Computed values

When GePtSiY in Cmcm is calculated with DFT-r2SCAN, the elastic tensor component C$_{44}$ is 49.2 GPa, the elastic tensor component C$_{55}$ is 46.1 GPa and the elastic tensor component C$_{66}$ is 41.9 GPa.
When La$_{2}$Fe$_{9}$Al intermetallic in Cmmm is calculated with DFT-r2SCAN, the elastic tensor component C$_{11}$ is 118 GPa, the elastic tensor component C$_{12}$ is 48.0 GPa, the elastic tensor component C$_{13}$ is 103 GPa, the elastic tensor component C$_{22}$ is 152 GPa, the elastic tensor component C$_{23}$ is 82.9 GPa and the elastic tensor component C$_{33}$ is 170 GPa.
We ran r2SCAN+rVV10 on C12H8CoN4 in C2/c and found that its elastic tensor component C$_{46}$ is 0.7 GPa.
When Mn$_{3}$Co$_{5}$ intermetallic in Cmmm is calculated with DFT-r2SCAN, the elastic tensor component C$_{11}$ is 306 GPa, the elastic tensor component C$_{12}$ is 136 GPa, the elastic tensor component C$_{13}$ is 138 GPa, the elastic tensor component C$_{22}$ is 356 GPa, the elastic tensor component C$_{23}$ is 84.5 GPa and the elastic tensor component C$_{33}$ is 360 GPa.
When MoMn$_{2}$ intermetallic in P6$_{3}$/mmc is calculated with DFT-r2SCAN, the elastic tensor component C$_{11}$ is 235 GPa, the elastic tensor component C$_{12}$ is 9.6 GPa, the elastic tensor component C$_{13}$ is 45.4 GPa, the elastic tensor component C$_{33}$ is 301 GPa and the elastic tensor component C$_{44}$ is 88.9 GPa.
When BaAgF$_{5}$ (barium silver fluoride) in P-1 is calculated with DFT-r2SCAN, the elastic tensor component C$_{44}$ is 12.1 GPa, the elastic tensor component C$_{55}$ is 15.1 GPa, the elastic tensor component C$_{66}$ is 25.6 GPa, the elastic tensor component C$_{14}$ is -4.0 GPa, the elastic tensor component C$_{15}$ is 4.6 GPa and the elastic tensor component C$_{16}$ is 7.0 GPa.
We ran DFT-r2SCAN on Ag$_{2}$Cr$_{2}$GeS$_{6}$ in C2/m and found that its elastic tensor component C$_{11}$ is 129 GPa, its elastic tensor component C$_{12}$ is 31.7 GPa, its elastic tensor component C$_{13}$ is 34.9 GPa, its elastic tensor component C$_{22}$ is 106 GPa, its elastic tensor component C$_{23}$ is 11.5 GPa and its elastic tensor component C$_{33}$ is 158 GPa.
When Sc$_{2}$Mg$_{2}$Cu intermetallic in I4/mmm is calculated with DFT-r2SCAN, the elastic tensor component C$_{11}$ is 106 GPa, the elastic tensor component C$_{12}$ is 33.1 GPa, the elastic tensor component C$_{13}$ is 47.1 GPa, the elastic tensor component C$_{33}$ is 63.6 GPa, the elastic tensor component C$_{44}$ is 56.5 GPa and the elastic tensor component C$_{66}$ is 34.0 GPa.
We ran DFT-r2SCAN on laurionite-type strontium hydroxide iodide and found that its elastic tensor component C$_{11}$ is 50.0 GPa, its elastic tensor component C$_{12}$ is 12.8 GPa, its elastic tensor component C$_{13}$ is 16.4 GPa, its elastic tensor component C$_{22}$ is 63.2 GPa, its elastic tensor component C$_{23}$ is 16.5 GPa and its elastic tensor component C$_{33}$ is 35.1 GPa.
When Y$_{4}$Zn$_{3}$Al intermetallic in Pmmm is calculated with DFT-r2SCAN, the elastic tensor component C$_{11}$ is 100 GPa, the elastic tensor component C$_{12}$ is 47.0 GPa, the elastic tensor component C$_{13}$ is 48.9 GPa, the elastic tensor component C$_{22}$ is 132 GPa, the elastic tensor component C$_{23}$ is 16.2 GPa and the elastic tensor component C$_{33}$ is 134 GPa.
We ran DFT-r2SCAN on Heusler InMgNi$_{2}$ in Fm-3m and found that its elastic tensor component C$_{11}$ is 141 GPa, its elastic tensor component C$_{12}$ is 112 GPa and its elastic tensor component C$_{44}$ is 87.9 GPa.
When SrNi2RuGa4 in R-3m is calculated with DFT-r2SCAN, the elastic tensor component C$_{11}$ is 199 GPa, the elastic tensor component C$_{12}$ is 68.2 GPa, the elastic tensor component C$_{13}$ is 41.2 GPa, the elastic tensor component C$_{33}$ is 125 GPa, the elastic tensor component C$_{44}$ is 48.1 GPa and the elastic tensor component C$_{14}$ is -22.0 GPa.
We ran r2SCAN+rVV10 on C$_{22}$H$_{18}$CdN$_{8}$O$_{8}$ in P-1 and found that its elastic tensor component C$_{11}$ is 26.1 GPa, its elastic tensor component C$_{12}$ is 10.3 GPa, its elastic tensor component C$_{13}$ is 26.0 GPa, its elastic tensor component C$_{22}$ is 34.0 GPa, its elastic tensor component C$_{23}$ is 11.6 GPa and its elastic tensor component C$_{33}$ is 56.1 GPa.
We ran DFT-r2SCAN on Fe$_{2}$PtGe (iron platinum germanide) in P4/mmm and found that its elastic tensor component C$_{11}$ is 218 GPa, its elastic tensor component C$_{12}$ is 172 GPa, its elastic tensor component C$_{13}$ is 122 GPa, its elastic tensor component C$_{33}$ is 263 GPa, its elastic tensor component C$_{44}$ is 33.8 GPa and its elastic tensor component C$_{66}$ is 110 GPa.
When Y3Ni2Ge2 in Immm is calculated with DFT-r2SCAN, the elastic tensor component C$_{11}$ is 170 GPa, the elastic tensor component C$_{12}$ is 57.7 GPa, the elastic tensor component C$_{13}$ is 66.6 GPa, the elastic tensor component C$_{22}$ is 129 GPa, the elastic tensor component C$_{23}$ is 68.7 GPa and the elastic tensor component C$_{33}$ is 147 GPa.
When ZnBeS$_{2}$ (zinc beryllium sulfide) in Pna2$_{1}$ is calculated with DFT-r2SCAN, the elastic tensor component C$_{11}$ is 154 GPa, the elastic tensor component C$_{12}$ is 59.0 GPa, the elastic tensor component C$_{13}$ is 41.3 GPa, the elastic tensor component C$_{22}$ is 158 GPa, the elastic tensor component C$_{23}$ is 43.5 GPa and the elastic tensor component C$_{33}$ is 186 GPa.
We ran r2SCAN+rVV10 on C$_{22}$H$_{28}$F$_{2}$O$_{9}$ in C2 and found that its elastic tensor component C$_{44}$ is 5.6 GPa, its elastic tensor component C$_{55}$ is 9.7 GPa, its elastic tensor component C$_{66}$ is 5.3 GPa, its elastic tensor component C$_{15}$ is -3.9 GPa, its elastic tensor component C$_{25}$ is -1.5 GPa and its elastic tensor component C$_{35}$ is -7.8 GPa.
We ran r2SCAN+rVV10 on Ba$_{2}$CaAs$_{2}$ (barium calcium arsenide) in P2$_{1}$/c and found that its elastic tensor component C$_{44}$ is 12.6 GPa, its elastic tensor component C$_{55}$ is 13.3 GPa, its elastic tensor component C$_{66}$ is 18.3 GPa, its elastic tensor component C$_{15}$ is -3.9 GPa, its elastic tensor component C$_{25}$ is 0.8 GPa and its elastic tensor component C$_{35}$ is 1.0 GPa.
When YScPd$_{2}$Al$_{4}$ intermetallic in Amm2 is calculated with DFT-r2SCAN, the elastic tensor component C$_{44}$ is 46.0 GPa, the elastic tensor component C$_{55}$ is 67.1 GPa and the elastic tensor component C$_{66}$ is 95.4 GPa.
When Sr$_{2}$Zn$_{3}$Sn intermetallic in Fmmm is calculated with DFT-r2SCAN, the elastic tensor component C$_{11}$ is 36.9 GPa, the elastic tensor component C$_{12}$ is 29.5 GPa, the elastic tensor component C$_{13}$ is 30.4 GPa, the elastic tensor component C$_{22}$ is 93.2 GPa, the elastic tensor component C$_{23}$ is 23.0 GPa and the elastic tensor component C$_{33}$ is 90.3 GPa.
When Cr$_{4}$Al$_{13}$Ge$_{4}$ (chromium aluminum germanide) in F-43m is calculated with DFT-r2SCAN, the elastic tensor component C$_{11}$ is 219 GPa, the elastic tensor component C$_{12}$ is 48.2 GPa and the elastic tensor component C$_{44}$ is 62.2 GPa.
We ran r2SCAN+U on CrTa3(PO4)6 in R3 and found that its elastic tensor component C$_{11}$ is 147 GPa, its elastic tensor component C$_{12}$ is 25.2 GPa, its elastic tensor component C$_{13}$ is 51.2 GPa, its elastic tensor component C$_{33}$ is 76.1 GPa, its elastic tensor component C$_{44}$ is 60.5 GPa and its elastic tensor component C$_{14}$ is -12.1 GPa.
We ran DFT-r2SCAN on Ca$_{2}$MgNi$_{2}$ intermetallic in Immm and found that its elastic tensor component C$_{44}$ is 21.1 GPa, its elastic tensor component C$_{55}$ is 33.9 GPa and its elastic tensor component C$_{66}$ is 34.0 GPa.
We ran r2SCAN+U on Cr$_{2}$F$_{5}$ (dichromium pentafluoride) in C2/c and found that its elastic tensor component C$_{46}$ is -0.5 GPa.